Crystal  Space group  System  Functional  Remark  Result
gas-phase reaction SiF3(OiPr) → SiF3 + OiPr  -  -  ωB97M(2)//PBE0-D3(BJ)  not checked against measurements  bond strength as the dissociation enthalpy at T = 298 K 532.8 kJ mol⁻¹
gaseous ReCl3  -  name: rhenium trichloride  B2GP-PLYP-D3(BJ)//ωB97X-D3(BJ)  not checked against measurements  IP_vert 8.75 eV; adiabatic ionization potential 8.13 eV; electron affinity (vertical) 2.51 eV
NbI2 on Si-terminated NbSi2(10-12)  -  -  RPBE//rev-vdW-DF2  the same calculation in rev-vdW-DF2 missed its lab check; the surface itself rearranges  E_form (ref. Nb(s), HI(g), H2(g)) -2.78 eV
clean Mo(110)  -  reaction [O]* + Mo(CO)6 → [O]Mo(CO)5* + CO at a full inhibitor layer of butanoic acid (bound by nPrCOOH → C4H7O* + O* + ½ H2; 3.9 per nm²), slab cell with a surface area of 1.54 nm²  rev-vdW-DF2//r2SCAN+rVV10  not checked against measurements; an unconfirmed saddle  saddle-point energy relative to the isolated reactants 1.60 eV; transition-state energy relative to the adsorbed state 1.98 eV
single bismuth adatom on suspended monolayer ZrS2 (1T polytype) without defects  -  at the top of the penetration barrier  r2SCAN+rVV10  -  d_⊥ from the sheet mid-plane 1.01 Å; atoms-in-molecules (AIM) charge on Bi 0.51 e; shortest bismuth–sulfur distance 2.63 Å; shortest bismuth–zirconium distance 2.90 Å; energy cost of deforming the sheet 4.60 eV
Ga2O3 in the amorphous state  -  H atom (neighbours Ga at 1.56 Å (which has 2 O); nearest O at 2.41 and 2.59 Å) at an O vacancy holding one H (charge 0; as H on metal; the missing O was bonded to 3 Ga; nearest metals Ga at 1.1 Å, Ga at 1.8 Å, Ga at 3.0 Å, Ga at 3.5 Å and Ga at 3.7 Å)  HSE06 on r2SCAN geometries  not checked against measurements; a learned potential made the glass; this form is never the stable one in HSE06  isotropic ¹H HFCC 299 MHz; ¹H A-tensor principal value (smallest by absolute value) 296 MHz; A_mid(¹H) (hyperfine principal value of intermediate magnitude) 300 MHz; principal value of A(¹H) with the largest magnitude 302 MHz
wurtzite-structure Al0.75Sc0.25N containing 4.17 at.% calcium and 4.17 at.% hafnium relative to total cations  -  cell and ions relaxed to zero stress, single Al32Sc12Hf2Ca2N48 SQS cell  DFT (PBEsol)  the same calculation in r2SCAN+rVV10 missed its lab check  kt² 19.5 %
monoclinic HfO2  -  magnesium-hydrogen pair (Mg_Hf–H_i), charge 0, spin 1/2, about C1 symmetry, nucleus: H with 1 O at 0.99 Å, 1 Mg at 2.09 Å and 1 Hf at 2.48 Å, part of the defect, 2.93 Å from the atom with the most spin  HSE06 hybrid DFT  this charge is never the stable one  ¹H A-tensor principal component of least magnitude -1.75 MHz; ¹H hyperfine parameter A_2 (principal values ordered by magnitude) -3.99 MHz; ¹H principal hyperfine coupling constant (largest in magnitude) 4.41 MHz
the reaction WO(CH3)F3* → WOF3* + CH3* on W(110)  -  -  harmonic transition-state theory on RPBE//rev-vdW-DF2  -  log10 of the forward rate constant in s⁻¹ at 200 °C 7.5; log10 of the forward rate constant in s⁻¹ at 300 °C 8.5; log10 of the forward rate constant in s⁻¹ at 400 °C 9.3; log10 of the reverse rate constant in s⁻¹ at 300 °C, per site at unit coverages -3.1
indium zinc oxide (amorphous, 5 In per 1 Zn)  -  In atom (neighbours O at 2.06, 2.12, 2.12, 2.26, 2.36 and 2.58 Å; nearest metal Zn at 2.92 Å), defect-free, melt-quenched sample 1  r2SCAN meta-GGA  not checked against measurements; a learned potential made the glass  initial-state ΔBE(In 1s) vs. the In mean in the defect-free film 0.35 eV
ZnEt2 adsorbed on Si0.5Ge0.5(100), with OH on each dimer's Si and H on its Ge, on alternate sides of the row  -  coverage 0.82 per nm², intact  ωB97M-V//r2SCAN+rVV10  not checked against measurements; one random arrangement of the alloy; at best metastable, as a reacted form is lower in r2SCAN+rVV10  adsorption energy, defined as E(adsorbate/surface) − E(surface) − E(free adsorbate) -0.84 eV
Sb2Te3  R-3m  decohesion between adjacent (0001) planes, tetradymite structure  r2SCAN+rVV10  this method missed its lab check; leaves out plastic flow and lattice trapping  minimum Griffith mode-I fracture toughness over crack-front directions 0.107 MPa m^0.5; Griffith fracture toughness K_Ic (max. over crack front orientations) 0.109 MPa m^0.5
amorphous multicomponent oxide with In, Ga and Zn cations in a mole ratio of 2:1:3  -  O atom (neighbours Ga at 1.81 Å (which has 3 O), Ga at 1.88 Å (5 O), In at 2.12 Å (5 O); 2.1 Å from the defect) at an O vacancy holding one H (charge -1; as H on metal; the missing O was bonded to 1 In, 2 Ga and 1 Zn; nearest metals Ga at 1.3 Å, In at 1.7 Å, Zn at 2.7 Å, Ga at 3.1 Å and Zn at 3.3 Å)  r2SCAN ΔSCF  not checked against measurements; a learned potential made the glass; metals trap two of the electrons, and in HSE06 such forms are almost never as stable as charge +1; without the cell's charged background, about 0.2 eV higher per unit of positive charge  core-electron binding energy shift ΔCEBE of O 1s from the O mean in the defect-free film -0.18 eV
Ta self-diffusion along the Σ5 (310)[001] symmetric tilt grain boundary in bcc Ta  -  -  RPBE  the same calculation in r2SCAN missed its lab check  V_Ta formation energy 1.01 eV; Ta self-interstitial atom formation energy 0.91 eV
bare Ru(0001)  -  reaction RuCp2 → C10H9Ru* + H* (by C-H scission; RuCp2 = bis(cyclopentadienyl)ruthenium) at a full inhibitor layer of bis(dimethylamino)dimethylsilane (bound by SiMe2(NMe2)2 → SiC6H17N2* + ½ H2; 1.9 per nm²), 1.57 nm² cell, gas at 10 Pa  transition-state theory on optB88-vdW//r2SCAN+rVV10  not checked against measurements; an unconfirmed saddle; assumes that the H is carried off; the inhibitors move aside, over an unknown barrier; with estimated vibrations  log10 of the net turnover frequency in s⁻¹ at 150 °C, neglecting competing reactions -7.2; log10 of the net turnover frequency in s⁻¹ at 250 °C, neglecting competing reactions -5.9; log10 of the net turnover frequency in s⁻¹ at 350 °C, neglecting competing reactions -5.0
the reaction Al(CH3)3* → Al(CH3)2* + CH3* on Al/Ni-terminated NiAl(110) precovered with 22.4 Ni per nm²  -  0.94 nm² cell  rev-vdW-DF2  this method missed its lab check on clean surfaces' barriers; the surface itself rearranges; the program warned about an electronic state; the layer rearranges into a higher form than its reference, and a lower one may exist; an adsorbed state may be short-lived  E_a from the adsorbed reactant 0.13 eV
the aqueous equilibrium [MoO3F2(H2O)]²⁻ + HF ⇌ [MoO2F3(OH)]²⁻ + H2O  -  -  r2SCAN-D4/SMD//B3LYP-D4 with no outer waters  not checked against measurements, and ωB97M-V/SMD's mean absolute error on binding constants is 8.1 log units  log K at 25 °C 7.5
amorphous HfO2 between TiN(001) electrodes with 5.2 more O per nm²  -  O atom (bonded to 1 Si at 1.66 Å and 2 Hf at 2.09 to 2.17 Å; bonded to the added Si; 3.9 Å into the amorphous HfO2 from the electrode's outer plane) at Si on Hf's site (3.1 Å into the amorphous HfO2 from the electrode's outer plane) in a stack  PBEsol ΔSCF on r2SCAN geometries  atoms' shifts narrowly missed their lab check; one small model of the interface; the stack has a lower, rebuilt form; the oxide's binding energies are probably too high  XPS binding energy of O 1s with respect to the Fermi level, calibrated to a single experimental line 530.50 eV
amorphous multicomponent oxide with In, Ga and Zn cations in a mole ratio of 2:1:2  -  Zn atom (bonded to 5 O; 2.46 Å from the defect) at interstitial H (charge +1; as a hydroxyl; nearest metals Ga at 2.3 Å, Zn at 2.5 Å, In at 2.5 Å, Ga at 2.6 Å and Zn at 2.9 Å)  LAK on r2SCAN geometries  such values missed their lab check; a learned potential made the glass  nuclear quadrupole coupling constant C_Q of ⁶⁷Zn 19.2 MHz
indium zinc oxide (amorphous, 1 In per 1 Zn)  -  O atom (bonded to 1 In and 3 Zn; 3.56 Å from the defect) at interstitial H (charge -1; as H on metal; nearest metals Zn at 1.6 Å, In at 1.9 Å, Zn at 2.4 Å, Zn at 2.7 Å and In at 2.8 Å)  HSE06 on r2SCAN geometries  such values missed their lab check; a learned potential made the glass; usually not the lowest form at this charge  ¹⁷O C_Q 3.48 MHz
SrZnSi  P63/mmc  r2SCAN structure  HSE06 + Boltzmann transport with a constant mean free path  not checked against measurements  orbital contribution to the transverse MR ratio (3-axis avg., B·λ = 100 T·nm) 2.0 %; orbital contribution to the transverse MR ratio (3-axis avg., B·λ = 1000 T·nm) 120 %; relative resistivity change from orbital motion in a longitudinal magnetic field, averaged over three axes at Bℓ = 100 T nm 0.062 %; relative resistivity change from orbital motion in a longitudinal magnetic field, averaged over three axes at Bℓ = 1000 T nm 1.6 %
gas-phase reaction TiCp(NMe2)3 + HF → TiCpF(NMe2)2 + HNMe2  -  -  ωB97M(2)//PBE0-D3(BJ)  not checked against measurements  reaction enthalpy at 298 K -104.4 kJ mol⁻¹
the reaction H2O* + O* → 2 OH* on Al-terminated Al3Ti(110)  -  -  RPBE//rev-vdW-DF2  -  E_TS − E_IS, with the reactants adsorbed separately as the initial state 0.25 eV
H-terminated GaP(001)-(2×2)  -  neutral Zn atom on Ga's site, one H per dimer, 1.18 nm² cell  HSE06-D3(BJ)//r2SCAN+rVV10  r2SCAN+rVV10 missed its lab check  segregation energy from the tenth atomic layer to the second atomic layer (negative if favourable) -0.25 eV; segregation energy from the tenth atomic layer to the fourth atomic layer (negative if favourable) -0.20 eV; segregation energy from the tenth atomic layer to the sixth atomic layer (negative if favourable) 0.02 eV; segregation energy from the tenth atomic layer to the eighth atomic layer (negative if favourable) -0.01 eV